First-principles data

Compound	Symmetry	Functional	Theoretical Eg (direct) [eV]
SnF4	I4/mmm	r2SCAN+rVV10	4.39
monoclinic La₈(CN₂)₁₁I₂	C2/m	r2SCAN+rVV10	2.36
orthorhombic LiFeS₂	Pna2₁	PBE	0.75
orthorhombic Cs₃AuPbGe₃	Pmn2₁	HSE06	1.26